Computed values

1. Cu2TiSe3 (C2/m): r²SCAN shifted to the HSE06 gap n(0) 3.61, optical dielectric constant 13.1, n(589 nm) 3.95, optical birefringence (λ → ∞) 0.397, double refraction for 589 nm light 0.430, threshold energy for direct absorption of 1 per micrometer 1.02 eV
2. PrPdSn (P6̄2m, no. 189): DFT-r2SCAN CIELAB lightness L* 75, CIELAB a* (+ red, − green) 3, CIELAB b* 0.00, CIE 1976 a,b chroma 3
3. TlCdO(AsO₄) (C2/c, no. 15): DFT-r2SCAN E_above_hull 32 meV atom⁻¹, cohesive energy (E_coh) 3.72 eV atom⁻¹, density 7.01 g cm⁻³, energy of formation including the spin-orbit interaction -1.180 eV atom⁻¹
4. NiV3(PO4)6 (P1): r²SCAN+U number of electrons in occupied 3d states per Ni atom 8.0, occupied Ni 3d band center relative to the valence band maximum -3.14 eV, number of electrons in occupied 3d states per V atom 2.8, occupied V 3d band center relative to the valence band maximum -4.70 eV, number of electrons in occupied 3p states per P atom 1.0, occupied P 3p band center relative to the valence band maximum -5.51 eV
5. NiZr₂Se₆ (C2/m, no. 12): r²SCAN+rVV10 interband ε2 at 3 eV 7.7, interband ε2 at 5 eV 8.5
6. Pd₃PtSn (Pnma, no. 62): DFT-r2SCAN number of electrons in occupied 5p states per Sn atom 2.4, Sn 5p-band center vs. EF (occupied states) -4.39 eV
7. Y₂MgNi₄Ga₃ (P4̄m2, no. 115): DFT-r2SCAN number of electrons in occupied 4p states per Ga atom 2.7, Ga 4p-band center vs. EF (occupied states) -2.83 eV
8. IrAl₄Ge (I4₁/amd, no. 141): DFT-r2SCAN real part of the dielectric constant at a wavelength of 633 nm 11, ε″(633 nm) 13
9. Y₂MnNi₄Ge₃ (P4̄m2, no. 115): DFT-r2SCAN magnetic moment per atom 0.00 μB/atom
10. Nb₃N (Pnma, no. 62): DFT-r2SCAN (remark: metallic, and in good metals electrons carry most of the heat) Pugh's ductility index (B/G) 2.09, compressional wave velocity 6.50 km/s, transverse sound velocity 3.51 km/s, mean acoustic wave velocity 3.92 km/s, Debye temperature 472 K, theoretical minimum κL 1.2 W m-1 K-1
11. NaB15 (I212121): DFT-r2SCAN ⟨V_Bader⟩(Na) 7.3 Å^3, ⟨V_Bader⟩(B) 7.6 Å^3
12. YRhGa₄Al (P4/mmm, no. 123): DFT-r2SCAN Drude plasma frequency 5.20 eV, rms electron group velocity at EF 8.50 ×10⁵ m/s, electrical resistivity times electron MFP 16.3 ×10⁻¹⁶ Ω m², minimum plasma energy ħω_p 4.30 eV, maximum plasma frequency 5.59 eV, resistivity–mean free path product along the best axis 14.2 ×10⁻¹⁶ Ω m²